First-principles data

According to HSE, Al incorporated on the Si sublattice (Al$_{\mathrm{Si}}$) in β-Si$_{3}$N$_{4}$ (remark: not checked against measurements) has a highest stable charge state of 0.00 e and a lowest stable defect charge state of -1 e.

At the DD-RSH-CAM level, N on O's site in HfZrO4 (P-1) (an ordered alloy, on the 2i site with 1 Hf + 2 Zr + 1 O neighbours at a mean 2.20 Å) (remark: a further charge may be stable; this method missed its lab check) shows a highest stable charge state of 5 e and a lowest stable defect charge state of -1 e.

At the DD-RSH-CAM level, the W interstitial (W$_{\mathrm{i}}$) in wurtzite AlN (remark: a lower state may be missing; a further charge may be stable; a charge may not be stable; this method missed its lab check) shows a highest stable charge state of 6 e.

According to DD-RSH-CAM, Mn incorporated on the In sublattice (Mn$_{\mathrm{In}}$) in zinc blende InAs (remark: this method missed its lab check) has a highest stable charge state of 0.00 e and a lowest stable defect charge state of -1 e.

According to DD-RSH-CAM, Sn incorporated on the Nb sublattice (Sn$_{\mathrm{Nb}}$) in B-Nb$_{2}$O$_{5}$ (C2/c) (remark: the carriers may be the host's own; a charge may not be stable; this method missed its lab check) has a highest stable charge state of 1 e.

At the r²SCAN with HSE06 band edges level, Si incorporated on the O sublattice (Si$_{\mathrm{O}}$) in tetragonal perovskite TiBaO$_{3}$ (Wyckoff 1b site, 2-fold coordinated by Ti, mean neighbour distance 2.05 Å) (remark: the perfect host is probably unstable at 0 K; a further charge may be stable) shows a highest stable charge state of 4 e and a lowest stable defect charge state of 0.00 e.

At the HSE level, the Si interstitial (Si$_{\mathrm{i}}$) in rhombohedral Sb$_{2}$Te$_{3}$ (remark: a further charge may be stable; a lower state may be missing; this method missed its lab check) shows a highest stable charge state of 2 e and a lowest stable defect charge state of 0.00 e.

At the DD-RSH-CAM level, Sb incorporated on the Si sublattice (Sb$_{\mathrm{Si}}$) in zinc blende Ge$_{0.5}$Si$_{0.5}$ (remark: a further charge may be stable; this method missed its lab check) shows a highest stable charge state of 1 e and a lowest stable defect charge state of 0.00 e.

According to r²SCAN with HSE06 band edges, N incorporated on the O sublattice (N$_{\mathrm{O}}$) in quartz (SiO$_{2}$) (P3$_{2}$21) (remark: this method missed its lab check) has a highest stable charge state of 1 e and a lowest stable defect charge state of -1 e.

According to HSE, B on Sn's site in rutile SnO2 (P42/mnm) (remark: not checked against measurements) has a highest stable charge state of 3 e and a lowest stable defect charge state of -1 e.

According to r²SCAN with HSE06 band edges, Ti incorporated on the Zn sublattice (Ti$_{\mathrm{Zn}}$) in GaInZnO$_{4}$ (R3m) (remark: a further charge may be stable; this method missed its lab check) has a highest stable charge state of 2 e and a lowest stable defect charge state of 0.00 e.

According to r²SCAN with HSE06 band edges, Zr incorporated on the Li sublattice (Zr$_{\mathrm{Li}}$) in rhombohedral NbLiO$_{3}$ (R3c) (remark: a further charge may be stable) has a highest stable charge state of 3 e and a lowest stable defect charge state of 2 e.

At the HSE level, H incorporated on the Se sublattice (H$_{\mathrm{Se}}$) in hexagonal CdSe (remark: this method missed its lab check) shows a highest stable charge state of 1 e and a lowest stable defect charge state of 0.00 e.

At the DD-RSH-CAM level, Mg on Ti's site in rutile TiO2 (P42/mnm) (remark: a further charge may be stable) shows a highest stable charge state of 0.00 e and a lowest stable defect charge state of -2 e.

According to r²SCAN+rVV10 with HSE06 band edges, the Al interstitial (Al$_{\mathrm{i}}$) in tetragonal SnO (remark: a lower state may be missing; a further charge may be stable; this method missed its lab check) has a highest stable charge state of 1 e and a lowest stable defect charge state of 0.00 e.

According to HSE, Nb incorporated on the Hf sublattice (Nb$_{\mathrm{Hf}}$) in HfO$_{2}$ (Pca2$_{1}$) (remark: a further charge may be stable; this method missed its lab check) has a highest stable charge state of 1 e.

At the r²SCAN with HSE06 band edges level, Ru incorporated on the Ti sublattice (Ru$_{\mathrm{Ti}}$) in ordered PbZr$_{0.5}$Ti$_{0.5}$O$_{3}$ (R3m) shows a highest stable charge state of 4 e and a lowest stable defect charge state of -2 e.

At the r²SCAN with HSE06 band edges level, interstitial H in tetragonal PbTiO3 (P4mm) (remark: a lower state may be missing) shows a highest stable charge state of 1 e and a lowest stable defect charge state of -1 e.

According to DD-RSH-CAM, In incorporated on the Mg sublattice (In$_{\mathrm{Mg}}$) in MgO (Fm$\bar{3}$m) (remark: a lower state may be missing; a further charge may be stable; this method missed its lab check) has a highest stable charge state of 1 e and a lowest stable defect charge state of -1 e.

According to r²SCAN with HSE06 band edges, C incorporated on the Si sublattice (C$_{\mathrm{Si}}$) in Si$_{2}$ON$_{2}$ (Cmc2$_{1}$) (remark: a further charge may be stable) has a highest stable charge state of 0.00 e and a lowest stable defect charge state of -2 e.

At the HSE level, the Ni interstitial (Ni$_{\mathrm{i}}$) in polar orthorhombic ZrO$_{2}$ (remark: a further charge may be stable; a lower state may be missing; this method missed its lab check) shows a highest stable charge state of 4 e and a lowest stable defect charge state of -2 e.

At the r²SCAN with HSE06 band edges level, interstitial Co in GaAl7N8 (Cm) (an ordered alloy) (remark: a lower state may be missing; a further charge may be stable) shows a highest stable charge state of 3 e and a lowest stable defect charge state of -1 e.

At the HSE level, Pt incorporated on the Si sublattice (Pt$_{\mathrm{Si}}$) in 4H-SiC (Wyckoff 2b site, 4-fold coordinated by C, mean neighbour distance 1.89 Å) shows a highest stable charge state of 2 e and a lowest stable defect charge state of -2 e.

According to DD-RSH-CAM, the Ar interstitial (Ar$_{\mathrm{i}}$) in β-Ga$_{2}$O$_{3}$ (remark: the carriers may be the host's own; a lower state may be missing; the guest may have taken a host atom's site; this method missed its lab check) has a highest stable charge state of 2 e.

At the HSE level, Ge incorporated on the Ca sublattice (Ge$_{\mathrm{Ca}}$) in fluorite CaF$_{2}$ (remark: a further charge may be stable) shows a highest stable charge state of 2 e and a lowest stable defect charge state of -4 e.

At the HSE level, interstitial Fe in α-Al2O3 (R-3c) (remark: a lower state may be missing; a charge may not be stable; the carriers may be the host's own; this method missed its lab check) shows a highest stable charge state of 4 e.

At the r²SCAN+rVV10 with HSE06 band edges level, Zr incorporated on the B sublattice (Zr$_{\mathrm{B}}$) in h-BN (P6$_{3}$/mmc) (remark: this method missed its lab check) shows a highest stable charge state of 1 e and a lowest stable defect charge state of -1 e.

According to DD-RSH-CAM, the Ag interstitial (Ag$_{\mathrm{i}}$) in cubic GaAs (remark: a lower state may be missing; this method missed its lab check) has a highest stable charge state of 1 e and a lowest stable defect charge state of 0.00 e.

According to DD-RSH-CAM, Na incorporated on the B sublattice (Na$_{\mathrm{B}}$) in cubic BAs has a highest stable charge state of 1 e.

At the DD-RSH-CAM level, the C interstitial (C$_{\mathrm{i}}$) in alpha-AlF$_{3}$ (remark: a lower state may be missing; the guest may have taken a host atom's site; a further charge may be stable; this method missed its lab check) shows a highest stable charge state of 4 e.

According to DD-RSH-CAM, Sn incorporated on the In sublattice (Sn$_{\mathrm{In}}$) in zinc blende InP (F$\bar{4}$3m) (remark: this method missed its lab check) has a highest stable charge state of 1 e and a lowest stable defect charge state of 0.00 e.

According to DD-RSH-CAM, the Cu interstitial (Cu$_{\mathrm{i}}$) in As$_{2}$Se$_{3}$ (C2/m) (remark: a lower state may be missing; this method missed its lab check) has a highest stable charge state of 1 e and a lowest stable defect charge state of -1 e.